{"formula": "Ge(111) slab with every first-layer Ge singly terminated by H", "case": "surface Ge atom (bonded to 3 Ge, and to Hf of the adsorbate; 0.3 Å above the adsorbate-free surface's top heavy atom) beside the adsorbed product of the step Ge-H* + Hf(NMe2)4 → Ge-Hf(NMe2)3* + HNMe2, surface coverage 0.80 nm⁻²", "xc": "PBEsol ΔSCF on r²SCAN+rVV10 geometries", "remark": "its lab check passed, but had no case like this; a 3p hole stands in for the 3d one; the product may have lower forms", "core-level Ge 3d5/2 binding energy (from the vacuum level of the adsorbate-free surface, calibrated to one measured line) [eV]": 33.50, "core-level Ge 3d5/2 binding-energy shift (relative to the substrate's own line) [eV]": -0.31}
{"formula": "monoclinic HfO2(-111) hydroxylated to 2.3 bridged and 2.3 terminal OH groups/nm²", "case": "Ge atom (bonded to 4 Cl, and to 2 O of the surface) of intact adsorbed GeCl4, surface coverage 0.76 nm⁻²", "xc": "PBEsol ΔSCF on r²SCAN+rVV10 geometries", "remark": "its lab check passed, but had no case like this; a 3p hole stands in for the 3d one; at best metastable, as a reacted form is lower", "core-level Ge 3d5/2 binding energy (from the vacuum level of the adsorbate-free surface, calibrated to one measured line) [eV]": 36.66}